Calculated properties

At the r²SCAN+rVV10 level, a neutral Sb atom on P's site in clean mixed-dimer InP(001)-(2×4) surface (2.77 nm² simulation cell) shows a Bader charge of the Sb atom (in the top atomic layer) of -0.41 e, a Bader charge of the Sb atom (in the third atomic layer) of -0.60 e, a Bader charge of the Sb atom (in the fifth atomic layer) of -0.57 e and a Bader charge of the Sb atom (in the seventh atomic layer) of -0.59 e.

According to r2SCAN, Au_Al-V_Al pair in AuAl (space group #11) (lattice parameter β = 92 deg) (remark: this method missed its lab check on diffusion in compounds; a lower path may exist) has a migration barrier across (001) of 1.04 eV, a total diffusion activation energy, E_form + E_mig, across (001) in the stoichiometric crystal at 300 °C of 2.82 eV and a migration barrier measured from the lowest metastable state along the path across (001) of 0.85 eV.

At the HSE06 ΔSCF on r²SCAN geometries level, Ge on Ga's site next to a vacancy of Ga in wurtzite GaN (space group P63mc) (charge -2, atom: N with 3 Ga at 1.84 to 1.85 Å, 2.1 Å from the defect) (remark: such values missed their lab check) shows a N 1s XPS chemical shift relative to the defect-free host of -2.24 eV.

At the rev-vdW-DF2//r²SCAN+rVV10 level, the etch step CCl4(g) → CCl3 (near the surface, with no covalent bond to it) + Cl (on 1 Al), where the CCl3 is held as a cation (CCl4 breaking its C-Cl bond) on clean α-Al2O3(0001) surface (in-plane supercell area: 1.37 nm2) (remark: not checked against measurements) shows an E_ads before reaction (negative = bound) of -0.63 eV.

At the RPBE level, a single Cu adatom on the Co(0001) surface alloy with 25 at.% Sb in the outermost layer (remark: the added element's arrangement is assumed) shows a nearest-neighbor Co distance at the saddle point of the minimum-barrier hop of 2.35 Å, a height h at the TS of the most favorable hop, above the top atom of the clean surface of 1.29 Å, a q_Bader at the saddle point of the easiest hop of 0.09 e and an abs(ms) of the adatom from Hirshfeld partitioning, saddle point of the lowest-barrier hop of 0.06 Bohr magnetons.

At the rev-vdW-DF2//r²SCAN+rVV10 level, the reaction Zr(CH3)2* + F* + CH4(g) → Zr(CH3)3* + HF(g) at a top Zr atom (originally bonded to 6 F) on β-ZrF4(-111) (1.80 nm² cell) (remark: not checked against measurements) shows a ΔE_uptake of the ligand of 2.68 eV.

According to transition-state theory on optB88-vdW//r²SCAN+rVV10, the reaction Mo(CO)6 → MoC6O6(NH2)* (in which the surface's Si-N bond parts, with what it took from the surface in brackets) at a full inhibitor layer of pivalic acid (bound by tBuCOOH + NH2* → C5H9O2* + NH3; 3.4 per nm²) on amorphous Si3N4 with 4.3 NH2 and 4.3 NH per nm² (1.16 nm² cell, gas at 10 Pa) (remark: not checked against measurements; from a constrained structure, not a true saddle; its edge-sharing tetrahedra may be unusually reactive; one patch of a glass that a learned potential made; the slab has a lower form; with estimated vibrations) has a log10 of the first-order rate constant for reaction of the adsorbed species, in s⁻¹, at 250 °C of -38.4.

According to PBEsol on r²SCAN+rVV10 geometries, a short-circuited metal-ferroelectric-metal capacitor of P4mm PbTiO3(001) with RuO2-terminated SrRuO3(001) as the metal (17 cation planes thick, ending in PbO, cubic perovskite SrRuO3 strained to fit the film, abrupt single-domain model, with Sr in place of all the outermost cations at its top interface, polarized away from the top interface) (remark: not checked against measurements; sensitive to spin; a band edge is near the Fermi level in r2SCAN+rVV10, so carriers may spill into the film; a band edge is near the Fermi level in r2SCAN+rVV10, so carriers may spill into the film in the reference capacitor) has a top-interface CBO shift from the stoichiometric-interface value of 0.26 eV.